DFT results

Task: estimate the r2SCAN with HSE06's shift result for glassy Si-C (42 at.% C, balance Si, ρ = 2.506 g/cm³) (remark: a learned potential made the glass; this method failed a lab check: refractive index).
Answer: index of refraction (n) for 633 nm light 3.237

Task: estimate the r2SCAN with HSE06's shift result for glassy In0.56Zn0.34Ge0.1O1.38 (remark: a learned potential made the glass).
Answer: index of refraction (n) for 633 nm light 2.103

Task: estimate the r2SCAN with HSE06's shift result for glassy indium gallium oxide (In0.73Ga0.27O1.5) (remark: a learned potential made the glass).
Answer: index of refraction (n) for 633 nm light 2.080

Q: What does r2SCAN with HSE06's shift give for glassy Si0.54La0.21P0.14Ca0.11O1.86 (remark: a learned potential made the glass)?
A: The index of refraction (n) for 633 nm light is 1.641.

Task: estimate the r2SCAN with HSE06's shift result for amorphous Ga65Zn35 oxide (remark: a learned potential made the glass).
Answer: index of refraction (n) for 633 nm light 1.928

Task: estimate the r2SCAN with HSE06's shift result for amorphous Sn71Ga29 oxide (remark: a learned potential made the glass).
Answer: index of refraction (n) for 633 nm light 2.031

Task: estimate the r2SCAN with HSE06's shift result for glassy SiH (atomic ratio Si:H = 76:24, ρ = 2.285 g/cm³) (remark: a learned potential made the glass; this method failed a lab check: refractive index).
Answer: index of refraction (n) for 633 nm light 3.891

Q: What does r2SCAN with HSE06's shift give for glassy Sn0.44In0.37Zr0.19O1.81 (remark: a learned potential made the glass)?
A: The index of refraction (n) for 633 nm light is 2.108.